Ni8IrAl8Si2 (R-3m), temperature: 900, phases: crystal / DFT-r2SCAN / volume of the crystal at 900 K, by ab initio dynamics 12.67 Å³ per atom